{"compound": "Ti₅Al₂CN₂(011̄8)", "space_group": "R3̄m", "method": "r2SCAN", "surface energy γ [J/m^2]": 2.08}
{"compound": "Cu3In2GaSe6", "space_group": "C2", "method": "HSE06", "BTE-calculated a-axis lattice thermal conductivity κ_L at T = 300 K at the HSE06 level [W m-1 K-1]": 4.86, "lattice thermal conductivity κ_b at 300 K from HSE06 BTE calculations [W m-1 K-1]": 5.32, "κ_L,c (300 K, BTE, HSE06) [W m-1 K-1]": 5.37, "phonon mean-free-path at a normalised accumulated thermal conductivity of 0.5 at 300 K (Peierls–Boltzmann equation, HSE06) [nm]": 199.2, "mean phonon thermal conductivity κ_ph at 300 K for isotopically pure material (Boltzmann transport, HSE06) [W m-1 K-1]": 5.19, "HSE06-BTE ratio of four-phonon to total scattering for heat-conducting modes at T = 300 K [%]": 16.0}
{"compound": "CaZn2P2", "space_group": "P-3m1", "method": "AMSET without the carriers' screening of phonons (r2SCAN's bands fitted to HSE06's, with spin-orbit coupling)", "Fröhlich scattering fraction for electrons in the impurity-free crystal at 600 K [%]": 90, "thermoelectric power factor (PF) anisotropy ratio, best/worst axis, with electron doping optimised for the best axis (AMSET, T = 600 K)": 10.5, "peak n-type thermoelectric power factor S²σ at 600 K along the most favorable axis, from AMSET [μW/(cm K²)]": 42.0, "electron conductivity σ_n at 600 K (10¹⁹ electrons/cm³, AMSET) [S/cm]": 65, "AMSET-calculated mobility at 600 K for an electron concentration of 10¹⁹ cm⁻³ [cm²/Vs]": 40}
{"compound": "Pr₂Ga intermetallic", "space_group": "Pnma", "method": "rev-vdW-DF2", "E_form [eV/atom]": -0.40}
{"compound": "Sr2Cu2ZrS5", "space_group": "C2/m", "method": "r2SCAN+rVV10", "E_form [eV/atom]": -1.67}
{"compound": "barium platinum arsenide (BaPt₄As₆)", "space_group": "C2/c", "method": "TASK", "calculated TASK lowest direct band gap minus fundamental band gap [eV]": 0.06}
{"compound": "Ga₂GeO₅", "space_group": "P1̄", "method": "r2SCAN+rVV10", "volume [Å³ per atom]": 10.4}
{"compound": "magnesium zinc sulfide (MgZn₂S₃)", "space_group": "Cmc2₁", "method": "strained cells' stresses (r2SCAN)", "P-wave modulus M as provided to AMSET [GPa]": 110}
{"compound": "strontium bismuth oxide (SrBi₂O₆)", "space_group": "P3̄1m", "method": "r2SCAN", "r2SCAN high-frequency relative permittivity": 4.05}
{"compound": "calcium metagermanate", "space_group": "R3̄", "experiment": "CaGeO3 (perovskite, Pnma): density = 5.17 g/cm³", "method": "r2SCAN", "volumetric mass density [g/cm3]": 4.61, "E_compound − E_competing phases [meV/atom]": 83, "E_coh [eV/atom]": 5.35}
{"compound": "CaAuGa intermetallic", "space_group": "Pnma", "method": "r2SCAN+rVV10", "volumetric mass density [g/cm3]": 8.13, "E_compound − E_competing phases [meV/atom]": -24, "E_coh [eV/atom]": 3.78, "electronic DOS g(E_F) [per eV per atom]": 0.40}
{"compound": "Ta2Si", "space_group": "Pnma", "system": "(210) surface", "method": "r2SCAN", "surface energy γ [J/m^2]": 2.43}
{"compound": "Gd2Mo3O12", "space_group": "C2/c", "method": "r2SCAN+U", "thermal-conductivity-weighted median phonon mean free path Λ_50 at 300 K (Boltzmann transport, r2SCAN with Hubbard U) [nm]": 4.3, "four-phonon contribution to the total scattering rate of heat-carrying phonons at 300 K (BTE, r2SCAN+U) [%]": 19.0}
{"compound": "rhodium tribromide", "space_group": "Pnma", "method": "r2SCAN+U+rVV10", "lattice thermal conductivity along the a axis at 300 K from the Boltzmann transport equation with r2SCAN+U [W m-1 K-1]": 14.43, "lattice thermal conductivity along the b axis at 300 K (BTE, r2SCAN+U) [W m-1 K-1]": 0.56, "r²SCAN+U Boltzmann transport lattice thermal conductivity κ_lat along [001] at 300 K [W m-1 K-1]": 0.59, "four-phonon contribution to the total scattering rate of heat-carrying phonons at 300 K (BTE, r2SCAN+U) [%]": 16.5, "thermal-conductivity-weighted median phonon mean free path Λ_50 at 300 K (Boltzmann transport, r2SCAN with Hubbard U) [nm]": 18.7, "average lattice thermal conductivity of the isotopically pure crystal at 300 K (BTE, r2SCAN+U) [W m-1 K-1]": 5.30}
{"compound": "Rh₂Pd₃ intermetallic", "space_group": "R3̄m", "method": "PBEsol", "compression modulus [GPa]": 236}
{"compound": "iron cobalt germanide (Fe₈Co₂Ge)", "space_group": "C2/m", "method": "Meep, on r2SCAN", "ER of the wire-grid polarizer (WGP) at 193 nm [dB]": 16.6, "wire-grid transmission for the passed polarisation at 193 nm [%]": 26}
{"compound": "Cd₄TeS₃", "space_group": "R3m", "method": "r2SCAN+rVV10", "E_form [eV/atom]": -0.68}
{"compound": "mercury tin sulfide (HgSnS₃)", "space_group": "P2₁/m", "method": "r2SCAN", "volume [Å³ per atom]": 24.4}
{"compound": "Ge(TeO₃)₂", "space_group": "P2₁/c", "method": "HSE06", "calculated band gap [eV]": 5.38}
{"compound": "BaPd₃Au₂ intermetallic", "space_group": "P6/mmm", "method": "Eliashberg theory (on r2SCAN's linear response, with PBEsol's spin-orbit correction)", "r2SCAN electronic specific heat coefficient γ, including any spin-orbit correction [mJ/(mol K²)]": 7.68, "anisotropic Eliashberg T_c (r2SCAN, with any spin-orbit correction) [K]": 0.0, "electron-phonon mass enhancement parameter λ at the r2SCAN level, after any spin-orbit coupling correction": 0.24, "T_c (iso. Eliashberg, r2SCAN, incl. any SOC correction) [K]": 0.0, "λ_ep⟨(ħω)²⟩ [meV²]": 23.5, "α²F-weighted log-average phonon energy from r2SCAN, including any correction for SOC [meV]": 8.1}
{"compound": "RbAu₄Sn₄ intermetallic", "space_group": "P4₂/nmc", "method": "r2SCAN+rVV10", "E_form [eV/atom]": -0.23}
{"compound": "Cu₂SiSe₃", "space_group": "Cc", "experiment": "density = 5.237 g/cm³ (β, monoclinic, X-ray density)", "method": "HSEsol", "calculated lowest direct bandgap [eV]": 1.52, "volumetric mass density [g/cm3]": 5.35, "E_compound − E_competing phases [meV/atom]": -21}
{"compound": "MnCo₅Ga₆ intermetallic", "space_group": "P4/mmm", "method": "r2SCAN", "hyperbolic bandwidth [eV]": 0.00, "chroma √(a*² + b*²)": 4, "lightness L*": 74.2, "color coordinate a*": 0.00, "yellowness (b*)": 4, "lowest plasma energy E_p over electric-field directions [eV]": 2.80}
{"compound": "potassium copper arsenide (KCu₈As₄)", "space_group": "I4/m", "method": "r2SCAN", "shear modulus of elasticity [GPa]": 28, "modulus of elasticity [GPa]": 76}